LiTa2C3 [C2/m] was studied in r²SCAN, where its contribution of carbon p states to the DOS at the Fermi energy equals 0.289 per eV per atom of any kind.

Lu2RuC2 [Pnma] was studied in PBE, where its contribution of carbon p states to the DOS at the Fermi energy equals 0.168 per eV per atom of any kind.